When HCHO on α-quartz SiO₂(0001) with 9.7 geminal silanols per nm² (coverage 0.70 per nm², reacted: CH3O2 (with OH from the surface, on Si)) is calculated with ωB97M-V//r²SCAN+rVV10 (remark: the same calculation in r2SCAN+rVV10 missed its lab check; other products may be lower), the reactive adsorption energy from the gas (negative if exothermic) is -0.74 eV. When atomic N adsorbed on aminated monoclinic HfO2(001), with 3.8 bridging NH2 and 3.8 bridging OH per nm² (coverage 0.95 per nm², reacted: N2H2 (with NH2 from the surface, on Hf)) is calculated with rev-vdW-DF2//r²SCAN+rVV10 (remark: not checked against measurements; the surface is metastable, as it has a lower form; other products may be lower), the reactive adsorption energy from the gas (negative if exothermic) is -3.16 eV. We ran HSE06-D3//r²SCAN+rVV10 on GaEt3 adsorbed on bare amorphous InGaZnO4 (coverage 0.86 per nm², reacted: split into GaC4H10 (on O) and C2H5 (on Ga), 1 Ga-C bond opened) (remark: not checked against measurements; one small patch, and a learned potential made the glass; other products may be lower) and found that its reactive adsorption energy from the gas (negative if exothermic) is -2.89 eV. When CF precursor or reactant on a fluorinated α-Al₂O₃(0001) surface with 15.3 bridging fluorine atoms per nm² (coverage 0.73 per nm², reacted: CF2 (with F from the surface, on Al)) is calculated with RPBE-D3//r²SCAN+rVV10 (remark: not checked against measurements; other products may be lower), the reactive adsorption energy from the gas (negative if exothermic) is -0.07 eV. When AlMe2(OiPr) adsorbed on Si(100)-(2×1), with one F on each dimer atom (coverage 0.85 per nm², reacted: AlC5H13OF (with F from the surface, on Si)) is calculated with ωB97M-V//r²SCAN+rVV10 (remark: not checked against measurements; counts from the monomer, though the vapour can be largely dimers; other products may be lower), the reactive adsorption energy from the gas (negative if exothermic) is -2.16 eV. We ran RPBE-D3//r²SCAN+rVV10 on Ge(100)-(2×1) with one Cl on each dimer atom, with adsorbed AlMe3 (coverage 0.78 per nm², reacted: split into AlC2H6Cl (with Cl from the surface, on Cl) and CH3 (on Ge), 1 Al-C bond opened) (remark: not checked against measurements; counts from the monomer, though the vapour can be largely dimers; other products may be lower) and found that its reactive adsorption energy from the gas (negative if exothermic) is -1.40 eV. When SiH(NMe2)3 adsorbed on bare AlN(10-10) (coverage 1.08 per nm², reacted: split into SiC4H13N2 (on Al and N) and C2H6N (on Al), 1 Si-N bond opened) is calculated with r²SCAN+rVV10 (remark: not checked against measurements; other products may be lower), the reactive adsorption energy from the gas (negative if exothermic) is -4.12 eV. We ran r²SCAN+rVV10 on SiH(NMe2)3 adsorbed on hydroxylated anatase TiO2(001), with 4.7 terminal OH per nm² (coverage 0.78 per nm², reacted: its Si on 1 O, rearranged, and in the adsorbate 1 Si-H bond opened and 1 N-H bond formed, and in the surface 1 O-H bond opened and 1 O-H bond formed) (remark: not checked against measurements; electrons probably enter the slab's conduction band, so it's sensitive to the cell and method; the real surface's reconstruction is left out; other products may be lower) and found that its reactive adsorption energy from the gas (negative if exothermic) is -1.45 eV. When AlMe3 adsorbed on fluorinated bixbyite In2O3(111), with 10.1 F per nm² (coverage 0.56 per nm², reacted: split into AlCH3 (on F) and C2H6 (unbound), 2 Al-C bonds opened and 1 C-C bond formed) is calculated with r²SCAN+rVV10 (remark: not checked against measurements; electrons probably enter the slab's conduction band, so it's sensitive to the cell and method; one of several forms of this termination; counts from the monomer, though the vapour can be largely dimers; other products may be lower), the reactive adsorption energy from the gas (negative if exothermic) is -4.88 eV. We ran rev-vdW-DF2//r²SCAN+rVV10 on XeF₂ on a β-Si₃N₄(0001) substrate with NH₂ and NH areal densities of 6.0 and 6.0 nm⁻², respectively (coverage 0.67 per nm², reacted: split into Xe (unbound), F (unbound) and F (on Si), 2 Xe-F bonds opened) (remark: not checked against measurements) and found that its reactive adsorption energy from the gas (negative if exothermic) is -2.76 eV. We ran r²SCAN+rVV10 on HBr adsorbed on hydroxylated rutile SnO2(110), with 4.7 terminal OH and 4.7 bridging OH per nm² (coverage 0.78 per nm², reacted: split into Br (unbound) and H (on O), 1 Br-H bond opened) (remark: not checked against measurements; depends on the slab's thickness; other products may be lower) and found that its reactive adsorption energy from the gas (negative if exothermic) is -0.92 eV. When MeSH adsorbed on hydroxylated monoclinic ZrO2(-111), with 4.5 bridging OH per nm² (coverage 0.75 per nm², reacted: split into CH3S (on Zr) and H (on O), 1 S-H bond opened) is calculated with rev-vdW-DF2//r²SCAN+rVV10 (remark: not checked against measurements; other products may be lower), the reactive adsorption energy from the gas (negative if exothermic) is -0.90 eV. When distorted cubic TaN(100), bare, with adsorbed F₂ (coverage 0.65 per nm², reacted: split into 2 × F (on Ta), 1 F-F bond opened) is calculated with r²SCAN+rVV10 (remark: this method missed its lab check; the thin slab distorts; the surface is metastable, as it has a lower form), the reactive adsorption energy from the gas (negative if exothermic) is -10.01 eV. When GaMe3 adsorbed on bare β-Ga2O3(010) (coverage 0.73 per nm², reacted: split into GaC2H6 (on O) and CH3 (on Ga), 1 Ga-C bond opened) is calculated with rev-vdW-DF2//r²SCAN+rVV10 (remark: not checked against measurements; the surface is metastable, as it has a lower form; other products may be lower), the reactive adsorption energy from the gas (negative if exothermic) is -3.12 eV. When Br₂ on unpassivated CoSi₂(111), Si-Co-Si trilayer-terminated (coverage 0.91 per nm², reacted: split into 2 × Br (on Co and Si), 1 Br-Br bond opened) is calculated with vdW-DF2 (remark: not checked against measurements), the reactive adsorption energy from the gas (negative if exothermic) is -2.61 eV. When hexafluoroacetylacetone (enol) adsorbed on amorphous Si2N2O with 1.7 NH2, 3.4 OH and 3.4 NH per nm² (coverage 0.85 per nm², reacted: split into C5HO2F6 (unbound) and H (on N), 1 O-H bond opened) is calculated with ωB97M-V//r²SCAN+rVV10 (remark: not checked against measurements; one small patch, and a learned potential made the glass; the surface is metastable, as it has a lower form; other products may be lower), the reactive adsorption energy from the gas (negative if exothermic) is -0.97 eV.